Simulation summary

Compound	Space group	System	Theory	Remark	E_f [eV]
zirconium vanadium fluoride ZrVF6	I4/mmm, no. 139	neutral zirconium antisite on the vanadium site (Zr_V), 32-atom supercell, referenced to the pure elements	DFT (PBEsol)	doubtful	0.06
Ti2PtAl3 intermetallic	Imma, no. 74	neutral oxygen in an interstitial position (O_i), 24-atom supercell, referenced to the pure elements	MACE-MPA-0 (machine-learned potential)	-	-3.04
SrTiVO5	C2/c	neutral O vacancy (site 3 of 3), 32-atom cell, from the pure elements	DFT (PBEsol)	-	5.36
potassium indium hydride KInH	R-3m, no. 166	neutral krypton in an interstitial position (Kr_i), 24-atom supercell, referenced to the pure elements	DFT (PBEsol)	-	0.36
silver gold sulfide AgAuS2	C2/m, no. 12	neutral interstitial silver (Ag_i), 36-atom supercell, referenced to the pure elements	HSE06 hybrid DFT	doubtful: it includes the strain energy of another functional's geometry	0.73
Ge4Si5C3	P3m1, no. 156	neutral missing silicon atom (VSi) (site 4 of 5), 48-atom supercell, referenced to the pure elements	MACE-MPA-0 (machine-learned potential)	doubtful: a label or description may not fit the structure that was computed	-0.58
Ga5AlAs3Sb3	Pm	neutral Al-on-Ga antisite (site 5 of 5), 24-atom cell, from the pure elements	DFT (PBEsol)	doubtful	-0.11
Cu6InO8Cl	Fm-3m, no. 225	neutral missing copper atom (VCu), 32-atom supercell, referenced to the pure elements	PET-OMAD-S (machine-learned potential)	-	2.44
hcp Rh	-	neutral interstitial rhodium (Rh_i), 36-atom supercell, referenced to the pure elements	PET-MAD-S 1.6 (machine-learned potential)	-	6.69
YSc4 intermetallic	C2/m, no. 12	neutral scandium antisite on the yttrium site (ScY), supercell size: 30 atoms, chemical potential limit: Y-rich	PET-OMat-S (machine-learned potential)	-	-0.12
In2NAs	Pmc2_1, no. 26	neutral missing indium atom (VIn) (site 2 of 2), 32-atom supercell, referenced to the pure elements	r2SCAN meta-GGA	-	3.47
IrPt7 intermetallic	Fm-3m, no. 225	neutral hydrogen in an interstitial position (H_i), supercell size: 32 atoms, chemical potential limit: Ir-rich	HSE06 hybrid DFT	doubtful: it includes the strain energy of another functional's geometry	0.37